Simulation summary

At the r²SCAN level, LiPO₂ (space group No. 99) (remark: doubtful: it includes the strain energy of another functional's geometry) shows a formation energy per atom of -1.38 eV per atom. According to LDA, Ti₃Mo₃C₂N₄ (space group No. 164) (remark: doubtful: it includes the strain energy of another functional's geometry) has a formation energy per atom of -0.87 eV per atom. At the PET-MAD-S 1.6 (machine-learned potential) level, Ti3Ta2NbC6 (space group P3m1) shows a formation energy per atom of -0.91 eV per atom. According to GGA-PBEsol, the cobalt germanide CoGe₂ (space group No. 64) has a formation energy per atom of -0.24 eV per atom. According to GGA-PBEsol, GePbCSn (space group P3m1) has a formation energy per atom of 0.74 eV per atom. According to MACE-MPA-0 (machine-learned potential), WAg intermetallic (space group No. 221) has a formation energy per atom of 1.17 eV per atom. At the r²SCAN level, CoFe intermetallic (space group No. 11) (remark: doubtful: it includes the strain energy of another functional's geometry) shows a formation energy per atom of -0.12 eV per atom. At the PBE+D3 level, LaOI (space group No. 129) shows a formation energy per atom of -2.99 eV per atom. At the PET-OMat-S (machine-learned potential) level, Sn2Si4C3Ge3 (space group P3m1) (remark: doubtful: it includes the strain energy of another functional's geometry) shows a formation energy per atom of 0.41 eV per atom. At the GGA-PBEsol level, AuSbS₂ (space group No. 156) shows a formation energy per atom of 0.08 eV per atom. At the r²SCAN level, β1-K₂ThF₆ shows a formation energy per atom of -3.90 eV per atom. According to RPBE, the silver lithium zinc sulfide AgLiZnS₂ (space group No. 119) (remark: doubtful: it includes the strain energy of another functional's geometry) has a formation energy per atom of -0.43 eV per atom.